Simulation summary

Within r2SCAN+rVV10, ZnEt2 adsorbed on fluorinated monoclinic HfO2(-111), with 18.3 F per nm² (coverage 0.76 per nm², intact) (remark: the surface is metastable, as it has a lower form; a bond of the surface opens) is found to have a shortest H-Hf bond length between adsorbate and surface of 2.31 Å, a largest change in Zn-C bond length on adsorption of 0.027 Å and a largest change in C-H bond length on adsorption of 0.012 Å.